Q: What does vdW-DF-C09 give for monoclinic Cd4HgSe5 in Cm?
A: The electron effective mass is 0.03 m_e.

Q: What does PET-OMat-S (machine-learned potential) give for BeSc3PS4 in P-43m (remark: without LO-TO splitting)?
A: The highest zone-center phonon is 636 cm-1.

Q: What does MACE-MPA-0 (machine-learned potential) give for MnCoGe in P63/mmc?
A: The formation energy is -0.22 eV/atom.

Q: What does GGA-PBEsol give for SmBCO (Ba2SmCu3O7) ((001) in-plane biaxial strain of +2.4%, no out-of-plane cell relaxation)?
A: The density of states within about 0.4 eV of the Fermi level is 0.725 states/eV per atom, the spin polarisation near the Fermi level is 52.44 % and the mean in-plane stress, positive in tension is 7.633 GPa.